Computed values

At the transition-state theory on RPBE//r²SCAN+rVV10 level, the ligand transfer F* + In(CH3)3 → CH3* + InF(CH3)2, which hands CH3 to a top Si atom (originally bonded to 3 N and 1 F) on Si3N4(0001) (beta phase) with surface concentrations of 6.0 × 10¹⁴ F/cm² and 6.0 × 10¹⁴ NH/cm² (simulation cell with a 1.50 nm² cross-section parallel to the surface) (remark: r2SCAN+rVV10 missed its lab check on barriers; a higher saddle may lie on the way) shows a log10 of the rate of crossing the barrier in s⁻¹ (from the gas at 1 Torr, per free site, 150 °C) of -31.6, a log10 of the rate of crossing the barrier in s⁻¹ (from the gas at 1 Torr, per free site, 250 °C) of -25.8 and a log10 of the rate of crossing the barrier in s⁻¹ (from the gas at 1 Torr, per free site, 350 °C) of -21.9.

According to transition-state theory on RPBE//r²SCAN+rVV10, the reaction O-Cu(hfac)* + H2O → O-Cu(OH)* + Hhfac (co-reactant's ligand exchange; following O-H* + Cu(hfac)2 → O-Cu(hfac)* + Hhfac; the grafted Cu is bonded to one O of the surface) on α-cristobalite SiO2(101) with 4.9 Q3 silanols (single Si-OH) per nm² (cell cross-section 1.63 nm² parallel to the surface) (remark: r2SCAN+rVV10 missed its lab check on barriers; a higher saddle may lie on the way) has a log10 of the rate of crossing the barrier in s⁻¹ (from the gas at 1 Torr, per free site, 100 °C) of -9.6, a log10 of the rate of crossing the barrier in s⁻¹ (from the gas at 1 Torr, per free site, 200 °C) of -7.2, a log10 of the rate of crossing the barrier in s⁻¹ (from the gas at 1 Torr, per free site, 300 °C) of -5.6, a log10 of the rate of crossing the barrier in s⁻¹ (from the gas at 1 Torr, per free site, 400 °C) of -4.5, a log10 of the rate constant of crossing the barrier in s⁻¹ (from the adsorbed state, 100 °C) of -2.9 and a log10 of the rate constant of crossing the barrier in s⁻¹ (from the adsorbed state, 200 °C) of 0.4.

At the transition-state theory on RPBE//r²SCAN+rVV10 level, the etch step (*Si)(*SiH)2Si• + SF4(g) → (*Si)(*SiH)2SiF + SF3(g) (the dangling bond taking F from SF4) on H/Si(110) at a coverage of one H on every top-layer Si atom (computational cell spanning 1.25 nm² in the surface plane) (remark: r2SCAN+rVV10 missed its lab check on barriers; semilocal DFT tends to lower or remove radicals' barriers) shows a log10 of the rate of crossing the barrier in s⁻¹ (from the gas at 1 Torr, per free site, 25 °C) of -8.2, a log10 of the rate of crossing the barrier in s⁻¹ (from the gas at 1 Torr, per free site, 250 °C) of -3.9 and a log10 of the rate of crossing the barrier in s⁻¹ (from the gas at 1 Torr, per free site, 600 °C) of -1.4.

At the transition-state theory on RPBE//r²SCAN+rVV10 level, the reaction H2O(g) → OH* + H* (dissociative adsorption) at the two atoms of one dimer (bare Ge and bare Ge) on otherwise Cl-terminated Ge(001)-(2×1) (cell cross-section 2.56 nm² parallel to the surface) (remark: r2SCAN+rVV10 missed its lab check on barriers) shows a log10 of the rate of crossing the barrier in s⁻¹ (from the gas at 1 Torr, per free site, 300 °C) of -2.9, a log10 of the rate of crossing the barrier in s⁻¹ (from the gas at 1 Torr, per free site, 400 °C) of -2.1, a log10 of the rate of crossing the barrier in s⁻¹ (from the gas at 1 Torr, per free site, 500 °C) of -1.6, a log10 of the rate constant of crossing the barrier in s⁻¹ (from the adsorbed state, 300 °C) of 2.7, a log10 of the rate constant of crossing the barrier in s⁻¹ (from the adsorbed state, 400 °C) of 4.2 and a log10 of the rate constant of crossing the barrier in s⁻¹ (from the adsorbed state, 500 °C) of 5.3.

According to transition-state theory on rev-vdW-DF2//r²SCAN+rVV10, the reaction GaCl(g) + H* → GaHCl* (insertion in a surface bond) at a surface In atom on H-passivated InN(0001) (fractional H surface coverage 0.75, slab supercell with 1.30 nm² surface area per side) (remark: not checked against measurements) has a log10 of the rate of crossing the barrier in s⁻¹ (from the gas at 1 Torr, per free site, 550 °C) of 2.7, a log10 of the rate of crossing the barrier in s⁻¹ (from the gas at 1 Torr, per free site, 700 °C) of 2.6, a log10 of the rate constant of crossing the barrier in s⁻¹ (from the adsorbed state, 400 °C) of 2.7, a log10 of the rate constant of crossing the barrier in s⁻¹ (from the adsorbed state, 550 °C) of 4.5 and a log10 of the rate constant of crossing the barrier in s⁻¹ (from the adsorbed state, 700 °C) of 5.7.